Q: What does r2SCAN+rVV10 give for triclinic KInPuCl5 in P-1, triclinic?
A: The energy above the convex hull is 70 meV per atom, the energy of cohesion is 3.77 eV atom⁻¹, the density is 3.85 g/cm3 and the formation energy with SOC is -2.028 eV atom⁻¹.

Task: estimate the r2SCAN result for orthorhombic Y7Pt2Bi2 in Imm2, orthorhombic.
Answer: cell volume per atom 28.2 A^3/atom

Q: What does r2SCAN give for hexagonal CeMgGa in P-62m, hexagonal?
A: The magnetic moment per atom is 0.00 μB per atom.

Task: estimate the r2SCAN result for orthorhombic Y2AgGa3 in Fmmm, orthorhombic.
Answer: Ga 4p orbital occupancy per atom 2.4 and occupied Ga 4p band center relative to the Fermi level -2.66 eV